Calculated properties

## GaAlIn4As6 (#8)
LDA results
remark: doubtful: it includes the strain energy of another functional's geometry
energy of mixing ΔE_mix (reference states: In2GaAs3 and In2AlAs3, both in space group Cm): 0.526 meV per atom